Cr, (111) slab, ≈11 Å thick, Cr → Co substitution at the outermost Cr sites
functional: r2SCAN meta-GGA
remark: doubtful
work function φ: 3.87 eV

(100) CuAl₆ surface [#12], film 11.2 angstroms in thickness
functional: DFT (PBEsol)
work function φ: 4.21 eV

(010) Ag₂Ni₃Sn₂ surface [#8], film 10.0 angstroms in thickness
functional: r2SCAN+rVV10
work function φ: 4.57 eV

(110) HfCo₂Si surface [#123], film 3.9 angstroms in thickness
functional: DFT (PBE)
work function φ: 4.20 eV

B20 NiSi [P213], (110) surface, 9.5 Å film
functional: DFT (PBEsol)
work function φ: 4.78 eV
observed: NiSi (Pnma): work function = 4.82 eV

(112̄0) Sn₂Si₃C₄Ge surface [#156], film 5.2 angstroms in thickness
functional: r2SCAN meta-GGA
work function φ: 4.81 eV

PtCuSn2 [P-3m1], (10-10) surface, 7.0 Å film
functional: DFT-LDA
work function φ: 4.49 eV

(100) MgGaN surface [#129], film 7.9 angstroms in thickness
functional: DFT (PBEsol)
work function φ: 3.74 eV